kesterite Ag2Se4SiZn, at 300 kelvin | r2SCAN | lattice thermal conductivity (κl) along [100]: 0.61 W/m·K | phonon thermal conductivity along b: 0.61 W/m·K | κ_lat (c axis): 0.46 W/m·K